Computed values

## yttrium copper phosphide (YCuP<sub>2</sub>) (P4/nmm, tetragonal), cell and coordinates from the r²SCAN meta-GGA
LAK + Boltzmann transport with a constant relaxation time results
remark: the same calculation in r2SCAN missed its lab check on Hall coefficients for a constant mean free path; the mean Hall coefficient's sign depends on the scattering that is assumed; so anisotropic that a polycrystal's value can lie far from the mean; numerically unsure, as it hardly conducts in one direction
295 K ordinary Hall coeff. (low field, B along a, − for electrons, + for holes): -6.39 ×10⁻¹⁰ m³/C
low-field ordinary Hall coefficient R<sub>H</sub> at 295 K for B ∥ c: 0.801 ×10⁻¹⁰ m³/C
orientationally averaged weak-field ordinary Hall coefficient at 295 K: -3.99 ×10⁻¹⁰ m³/C

## Chevrel-phase Mo<sub>3</sub>Se<sub>4</sub>, cell and coordinates from the r²SCAN meta-GGA
PBEsol + Boltzmann transport with a constant relaxation time results
remark: the same calculation in r2SCAN missed its lab check on Hall coefficients for a constant mean free path
295 K ordinary Hall coeff. (low field, B along a, − for electrons, + for holes): 9.60 ×10⁻¹⁰ m³/C
low-field ordinary Hall coefficient R<sub>H</sub> at 295 K for B ∥ c: 18.2 ×10⁻¹⁰ m³/C
orientationally averaged weak-field ordinary Hall coefficient at 295 K: 12.5 ×10⁻¹⁰ m³/C

## Mo-Pt compound MoPt (Pmma, orthorhombic), after r2SCAN structural relaxation, unit cell with b < a < c
HSE06 + Boltzmann transport with a constant relaxation time results
remark: the same calculation in r2SCAN missed its lab check on Hall coefficients for a constant mean free path; so anisotropic that a polycrystal's value can lie far from the mean
295 K ordinary Hall coeff. (low field, B along a, − for electrons, + for holes): 2.76 ×10⁻¹⁰ m³/C
ordinary R<sub>H</sub> (B ∥ b, B → 0, 295 K): 5.29 ×10⁻¹⁰ m³/C
low-field ordinary Hall coefficient R<sub>H</sub> at 295 K for B ∥ c: 1.19 ×10⁻¹⁰ m³/C
orientationally averaged weak-field ordinary Hall coefficient at 295 K: 3.08 ×10⁻¹⁰ m³/C

## gamma-SrRh<sub>2</sub>As<sub>2</sub>, cell and coordinates from the r²SCAN meta-GGA
PBEsol + Boltzmann transport with a constant mean free path results
remark: the same calculation in r2SCAN missed its lab check; the mean Hall coefficient's sign depends on the scattering that is assumed
295 K ordinary Hall coeff. (low field, B along a, − for electrons, + for holes): 0.279 ×10⁻¹⁰ m³/C
low-field ordinary Hall coefficient R<sub>H</sub> at 295 K for B ∥ c: -1.62 ×10⁻¹⁰ m³/C
orientationally averaged weak-field ordinary Hall coefficient at 295 K: -0.354 ×10⁻¹⁰ m³/C

## cesium carbide (CsC<sub>8</sub>) (P6/mmm, hexagonal), cell and coordinates from the r²SCAN meta-GGA
LAK + Boltzmann transport with a constant mean free path results
remark: the same calculation in r2SCAN missed its lab check; so anisotropic that a polycrystal's value can lie far from the mean
295 K ordinary Hall coeff. (low field, B along a, − for electrons, + for holes): -7.86 ×10⁻¹⁰ m³/C
low-field ordinary Hall coefficient R<sub>H</sub> at 295 K for B ∥ c: 1.40 ×10⁻¹⁰ m³/C
orientationally averaged weak-field ordinary Hall coefficient at 295 K: -4.77 ×10⁻¹⁰ m³/C

## L10 CuAu (P4/mmm, tetragonal), cell and coordinates from the r²SCAN meta-GGA
r2SCAN+SOC + Boltzmann transport with a constant mean free path results
remark: the same calculation in r2SCAN missed its lab check; the lattice has imaginary phonons at 295 K in one or more functionals
295 K ordinary Hall coeff. (low field, B along a, − for electrons, + for holes): -0.359 ×10⁻¹⁰ m³/C
low-field ordinary Hall coefficient R<sub>H</sub> at 295 K for B ∥ c: -0.664 ×10⁻¹⁰ m³/C
orientationally averaged weak-field ordinary Hall coefficient at 295 K: -0.460 ×10⁻¹⁰ m³/C

## L12 MgAg<sub>3</sub> (Pm-3m, cubic), cell and coordinates from the r²SCAN meta-GGA
PBEsol + Boltzmann transport with a constant mean free path results
remark: the same calculation in r2SCAN missed its lab check
low-field Hall coefficient R<sub>0</sub> at T = 295 K: -0.363 ×10⁻¹⁰ m³/C

## calcium ruthenium phosphide (CaRu<sub>2</sub>P<sub>2</sub>) (I4/mmm, tetragonal), cell and coordinates from the r²SCAN meta-GGA
PBEsol + Boltzmann transport with a constant relaxation time results
remark: the same calculation in r2SCAN missed its lab check on Hall coefficients for a constant mean free path
295 K ordinary Hall coeff. (low field, B along a, − for electrons, + for holes): 3.28 ×10⁻¹⁰ m³/C
low-field ordinary Hall coefficient R<sub>H</sub> at 295 K for B ∥ c: -1.48 ×10⁻¹⁰ m³/C
orientationally averaged weak-field ordinary Hall coefficient at 295 K: 1.70 ×10⁻¹⁰ m³/C

## half-Heusler MgNiSb (F-43m), r2SCAN structure
PBEsol + Boltzmann transport with a constant mean free path results
remark: the same calculation in r2SCAN missed its lab check
low-field Hall coefficient R<sub>0</sub> at T = 295 K: 2.07 ×10⁻¹⁰ m³/C

## ScPdSi (Pnma), r2SCAN structure, axes b < a < c
PBEsol + Boltzmann transport with a constant mean free path results
remark: the same calculation in r2SCAN missed its lab check; so anisotropic that a polycrystal's value can lie far from the mean
295 K ordinary Hall coeff. (low field, B along a, − for electrons, + for holes): 2.95 ×10⁻¹⁰ m³/C
ordinary R<sub>H</sub> (B ∥ b, B → 0, 295 K): -0.352 ×10⁻¹⁰ m³/C
low-field ordinary Hall coefficient R<sub>H</sub> at 295 K for B ∥ c: 3.13 ×10⁻¹⁰ m³/C
orientationally averaged weak-field ordinary Hall coefficient at 295 K: 1.91 ×10⁻¹⁰ m³/C

## Ti2ReB2 (P4/mbm), r2SCAN structure
HSE06 + Boltzmann transport with a constant mean free path results
remark: the same calculation in r2SCAN missed its lab check; a component's sign depends on the scattering that is assumed; so anisotropic that a polycrystal's value can lie far from the mean
295 K ordinary Hall coeff. (low field, B along a, − for electrons, + for holes): 0.717 ×10⁻¹⁰ m³/C
low-field ordinary Hall coefficient R<sub>H</sub> at 295 K for B ∥ c: 5.92 ×10⁻¹⁰ m³/C
orientationally averaged weak-field ordinary Hall coefficient at 295 K: 2.45 ×10⁻¹⁰ m³/C

## Ba-Sn compound Ba<sub>3</sub>Sn<sub>5</sub> (Cmcm, orthorhombic), after r2SCAN structural relaxation, unit cell with b < a < c
r2SCAN+SOC + Boltzmann transport with a constant mean free path results
remark: the same calculation in r2SCAN missed its lab check
295 K ordinary Hall coeff. (low field, B along a, − for electrons, + for holes): 3.15 ×10⁻¹⁰ m³/C
ordinary R<sub>H</sub> (B ∥ b, B → 0, 295 K): 11.0 ×10⁻¹⁰ m³/C
low-field ordinary Hall coefficient R<sub>H</sub> at 295 K for B ∥ c: -1.64 ×10⁻¹⁰ m³/C
orientationally averaged weak-field ordinary Hall coefficient at 295 K: 4.16 ×10⁻¹⁰ m³/C

## hafnium phosphide (Hf<sub>3</sub>P<sub>2</sub>) (Pnma, orthorhombic), crystal structure from r²SCAN, cell edges b, c, a in order of increasing length
r2SCAN+SOC + Boltzmann transport with a constant relaxation time results
remark: the same calculation in r2SCAN missed its lab check on Hall coefficients for a constant mean free path
295 K ordinary Hall coeff. (low field, B along a, − for electrons, + for holes): -14.6 ×10⁻¹⁰ m³/C
ordinary R<sub>H</sub> (B ∥ b, B → 0, 295 K): -40.6 ×10⁻¹⁰ m³/C
low-field ordinary Hall coefficient R<sub>H</sub> at 295 K for B ∥ c: -6.00 ×10⁻¹⁰ m³/C
orientationally averaged weak-field ordinary Hall coefficient at 295 K: -20.4 ×10⁻¹⁰ m³/C

## Tl-Bi compound TlBi<sub>2</sub> (P6/mmm, hexagonal), cell and coordinates from the r²SCAN meta-GGA
r2SCAN+SOC + Boltzmann transport with a constant relaxation time results
remark: the same calculation in r2SCAN missed its lab check on Hall coefficients for a constant mean free path; without dispersion, so weakly bound layers or chains may lie too far apart; the lattice has imaginary phonons at 295 K in one or more functionals; a component's sign depends on the scattering that is assumed
295 K ordinary Hall coeff. (low field, B along a, − for electrons, + for holes): -0.028 ×10⁻¹⁰ m³/C
low-field ordinary Hall coefficient R<sub>H</sub> at 295 K for B ∥ c: -3.78 ×10⁻¹⁰ m³/C
orientationally averaged weak-field ordinary Hall coefficient at 295 K: -1.28 ×10⁻¹⁰ m³/C

## ZrP (Fm-3m)
PBEsol + Boltzmann transport with electron-phonon scattering results
remark: the same calculation in r2SCAN missed its lab check on Hall coefficients for a constant mean free path
low-field Hall coefficient R<sub>0</sub> at T = 295 K: -3.12 ×10⁻¹⁰ m³/C
phonon-limited Hall mobility μ<sub>H</sub> at 295 K: 14 cm² V⁻¹ s⁻¹

## cesium gold chloride (CsAuCl<sub>3</sub>) (Pm-3m, cubic), cell and coordinates from the r²SCAN meta-GGA
PBEsol + Boltzmann transport with a constant relaxation time results
remark: the same calculation in r2SCAN missed its lab check on Hall coefficients for a constant mean free path; without dispersion, so weakly bound layers or chains may lie too far apart
low-field Hall coefficient R<sub>0</sub> at T = 295 K: 5.72 ×10⁻¹⁰ m³/C

## ZrPtGa (P-62c), r2SCAN structure
LAK + Boltzmann transport with a constant mean free path results
remark: the same calculation in r2SCAN missed its lab check; so anisotropic that a polycrystal's value can lie far from the mean
295 K ordinary Hall coeff. (low field, B along a, − for electrons, + for holes): -8.70 ×10⁻¹⁰ m³/C
low-field ordinary Hall coefficient R<sub>H</sub> at 295 K for B ∥ c: -15.5 ×10⁻¹⁰ m³/C
orientationally averaged weak-field ordinary Hall coefficient at 295 K: -11.0 ×10⁻¹⁰ m³/C

## Sc3RuC4 (C2/m), r2SCAN structure, axes b < c < a
HSE06 + Boltzmann transport with a constant relaxation time results
remark: the same calculation in r2SCAN missed its lab check on Hall coefficients for a constant mean free path; the mean Hall coefficient's sign depends on the scattering that is assumed; so anisotropic that a polycrystal's value can lie far from the mean
orientationally averaged weak-field ordinary Hall coefficient at 295 K: 6.45 ×10⁻¹⁰ m³/C

## Zr-Cu-Cd compound ZrCu<sub>2</sub>Cd (Fm-3m, cubic), cell and coordinates from the r²SCAN meta-GGA
PBEsol + Boltzmann transport with a constant mean free path results
remark: the same calculation in r2SCAN missed its lab check
low-field Hall coefficient R<sub>0</sub> at T = 295 K: 3.69 ×10⁻¹⁰ m³/C

## TiRh3 (Pm-3m), r2SCAN structure
HSE06 + Boltzmann transport with a constant mean free path results
remark: the same calculation in r2SCAN missed its lab check
low-field Hall coefficient R<sub>0</sub> at T = 295 K: 1.68 ×10⁻¹⁰ m³/C

## Ag5Pb2O6 (P-31m), r2SCAN structure
r2SCAN + Boltzmann transport with a constant relaxation time results
remark: this method missed its lab check on Hall coefficients for a constant mean free path
295 K ordinary Hall coeff. (low field, B along a, − for electrons, + for holes): -6.63 ×10⁻¹⁰ m³/C
low-field ordinary Hall coefficient R<sub>H</sub> at 295 K for B ∥ c: -12.8 ×10⁻¹⁰ m³/C
orientationally averaged weak-field ordinary Hall coefficient at 295 K: -8.68 ×10⁻¹⁰ m³/C

## Nb<sub>4</sub>AlC<sub>3</sub> MAX phase, cell and coordinates from the r²SCAN meta-GGA
r2SCAN+SOC + Boltzmann transport with a constant mean free path results
remark: the same calculation in r2SCAN missed its lab check; so anisotropic that a polycrystal's value can lie far from the mean
295 K ordinary Hall coeff. (low field, B along a, − for electrons, + for holes): -12.8 ×10⁻¹⁰ m³/C
low-field ordinary Hall coefficient R<sub>H</sub> at 295 K for B ∥ c: -3.65 ×10⁻¹⁰ m³/C
orientationally averaged weak-field ordinary Hall coefficient at 295 K: -9.76 ×10⁻¹⁰ m³/C

## In3Te4 (R-3m), r2SCAN structure
r2SCAN+SOC + Boltzmann transport with a constant mean free path results
remark: the same calculation in r2SCAN missed its lab check; without dispersion, so weakly bound layers or chains may lie too far apart; so anisotropic that a polycrystal's value can lie far from the mean
295 K ordinary Hall coeff. (low field, B along a, − for electrons, + for holes): -30.9 ×10⁻¹⁰ m³/C
low-field ordinary Hall coefficient R<sub>H</sub> at 295 K for B ∥ c: -14.5 ×10⁻¹⁰ m³/C
orientationally averaged weak-field ordinary Hall coefficient at 295 K: -25.4 ×10⁻¹⁰ m³/C

## YCI (C2/m), r2SCAN structure, axes b < a < c
HSE06 + Boltzmann transport with a constant mean free path results
remark: the same calculation in r2SCAN missed its lab check; without dispersion, so weakly bound layers or chains may lie too far apart; so anisotropic that a polycrystal's value can lie far from the mean; numerically unsure, as it hardly conducts in one direction
orientationally averaged weak-field ordinary Hall coefficient at 295 K: 36.3 ×10⁻¹⁰ m³/C